Computed values

ScRbO$_2$ (R$\bar{3}$m), hole transport; r2SCAN with spin–orbit coupling; max. power factor/τ (T = 300 K) 43 ×10¹⁰ W/(m K² s); max. power factor/τ (T = 600 K) 64 ×10¹⁰ W/(m K² s); max. power factor/τ (T = 900 K) 73 ×10¹⁰ W/(m K² s)
Ce$_4$O$_4$S$_3$ (Pbam), at 300 K; DFT-r2SCAN; cubic anharmonic force as a percentage of the harmonic force at classical thermal displacements 15; 4ph percentage of the scattering rate of heat-carrying modes 5; Wigner coherence term as a percentage of total κ$_L$ 12
PbPa2O6 (P-3m1); DFT-r2SCAN; vibrational free energy at 50 K 53 meV per atom; vibrational free energy at 100 K 50 meV per atom; vibrational free energy at 200 K 36 meV per atom; vibrational free energy at 298 K 14 meV per atom; vibrational free energy at 600 K -92 meV per atom; vibrational free energy at 1000 K -290 meV per atom
Cu3PO4 (P-3m1); DFT-HSE06; optical permittivity ε$_{opt}$ 3.94; index of refraction 1.98; birefringence Δn 0.018; reflectance in the transparent region below the gap 0.109; electronic polarizability α$_e$ 10.7 Å³ per formula unit
3R-molybdenum(IV) sulfide (R3m), conduction electrons; PBEsol on HSE06 bands with spin–orbit coupling (remark: The mobility isn't shown to be converged with the carriers' mesh of wavevectors; Its two meshes differ by a factor of 1.5 or more, so the mobility and what follows from it may be far off; The power factor isn't converged with the carriers' mesh of wavevectors); drift mobility along the a axis at 300 K 300 cm² V⁻¹ s⁻¹; drift mobility along the c axis at 300 K 4.7 cm² V⁻¹ s⁻¹
ZrHf$_2$Ba$_3$O$_9$ (P$\bar{3}$m1), at 300 K; DFT-r2SCAN; upper cut-off frequency enclosing 50% of the integrated spectral thermal conductivity κ(ω) for 100 nm grains 120 cm-1; upper cut-off frequency enclosing 90% of the integrated spectral thermal conductivity κ(ω) for 100 nm grains 303 cm-1
TiPd4Al5 (P4/mmm); DFT-r2SCAN; ω$_{max}$ 338 cm-1; average phonon frequency 197 cm-1; Debye characteristic temperature from the first moment of the phonon spectrum 378 K; largest gap in the phonon spectrum 0 cm-1; ZPE 36.6 meV per atom; constant-volume specific heat (Cv, 298 K) 0.376 J/g·K
ZrGaSbO$_6$ (P4$_2$nm); DFT-r2SCAN; maximum longitudinal piezoelectric stress coefficient 0.40 C m⁻²; maximum d$_{33}$ over all directions 1.8 pC/N; maximum shear piezoelectric charge constant 4.1 pC/N; magnitude of the hydrostatic piezoelectric coefficient d$_h$ 0.9 pC/N; maximum g$_{33}$ over all directions 11.3 mV m/N; highest electromechanical coupling constant K² (thickness mode) 0.3 %
D022 tantalum trialuminide, conduction electrons; HSE06 with spin–orbit coupling; Seebeck coefficient at 600 K and a carrier concentration of 1e+18 cm⁻³ -6 μV/K; Seebeck coefficient at 600 K and a carrier concentration of 1e+19 cm⁻³ -7 μV/K; Seebeck coefficient at 600 K and a carrier concentration of 1e+20 cm⁻³ -11 μV/K; Seebeck coefficient at 600 K and a carrier concentration of 1e+21 cm⁻³ -21 μV/K
ZrBa$_6$S$_8$ (Fm$\bar{3}$m), conduction electrons; r2SCAN with spin–orbit coupling; Seebeck coefficient at 900 K and a carrier concentration of 1e+18 cm⁻³ -692 μV/K; Seebeck coefficient at 900 K and a carrier concentration of 1e+19 cm⁻³ -494 μV/K; Seebeck coefficient at 900 K and a carrier concentration of 1e+20 cm⁻³ -298 μV/K; Seebeck coefficient at 900 K and a carrier concentration of 1e+21 cm⁻³ -119 μV/K
Pt$_2$PdMgO$_6$ (Cmmm), hole transport; HSE06 with spin–orbit coupling; max. power factor/τ (T = 300 K) 20 ×10¹⁰ W/(m K² s); max. power factor/τ (T = 600 K) 36 ×10¹⁰ W/(m K² s); max. power factor/τ (T = 900 K) 46 ×10¹⁰ W/(m K² s)
BiI$_2$Br (C2/m); r2SCAN+rVV10 (remark: without LO-TO splitting); ω$_{max}$(Γ) 151 cm-1
chalcopyrite In$_{0.5}$Ga$_{0.5}$P; DFT-r2SCAN; ⟨ε$_{static}$⟩ 12.2; mean polar phonon frequency 44 meV; mean energy of the phonon modes ⟨E$_{ph}$⟩ 28 meV
PtCaTeO$_6$ (P312); DFT-r2SCAN; frequency of the most intense IR-active phonon 512 cm-1; integrated molar absorption coefficient of the strongest IR band 2746 km/mol; total infrared absorption intensity 4926 km/mol; highest polar longitudinal optical phonon frequency 692 cm-1
CuNa$_2$P (Cmcm); r2SCAN with spin–orbit coupling (remark: The undoped crystal's own electrons and holes change the coefficient by 10 μV/K or more up to 10¹⁹ per cm³ at 900 K, and the second set's often at heavier doping and lower temperature too. Those values hang on the gap, and on giving electrons and holes the same relaxation time. r2SCAN usually makes a gap too narrow. HSE06 gives these bands a gap of 1.31 eV); intrinsic electrical conductivity in the a direction divided by the relaxation time at 600 K 0.00075 ×10¹⁸ per Ω m s; intrinsic electrical conductivity in the a direction divided by the relaxation time at 900 K 0.021 ×10¹⁸ per Ω m s; undoped electrical conductivity over relaxation time along the b axis at 600 K 0.00086 ×10¹⁸ per Ω m s; undoped electrical conductivity over relaxation time along the b axis at 900 K 0.027 ×10¹⁸ per Ω m s; undoped electrical conductivity over relaxation time along the c axis at 600 K 0.0056 ×10¹⁸ per Ω m s; undoped electrical conductivity over relaxation time along the c axis at 900 K 0.17 ×10¹⁸ per Ω m s
InBiS$_3$ (Pnma); r2SCAN with spin–orbit coupling; intrinsic Seebeck coefficient along the a axis at 900 K -407 μV/K; intrinsic b-axis thermopower at 900 K -562 μV/K; S$_c$ (undoped, 900 K) -255 μV/K